Simulation summary

InGaSe3, nanosheet | PBEsol (remark: doubtful) | CBM depth below vacuum 5.7 eV